{"formula": "C₂H₃N₅O₂", "sg": "P2₁2₁2₁", "xc": "r2SCAN+rVV10", "occupation n_2p per C atom": 2.5, "normalized first moment of the occupied C 2p projected density of states about the VBM [eV]": -5.71, "occupation n_1s per H atom": 0.6, "normalized first moment of the occupied H 1s projected density of states about the VBM [eV]": -7.33, "occupation n_2p per O atom": 4.5, "normalized first moment of the occupied O 2p projected density of states about the VBM [eV]": -2.77}
{"formula": "Ca7Pd2Ag2", "sg": "Imm2", "xc": "r2SCAN", "density of states at the Fermi level [per eV per atom]": 0.48}